As1 Sc2 in I4/mmm by DFT-r2SCAN -> modulus of rigidity 57 GPa, Young's modulus 140 GPa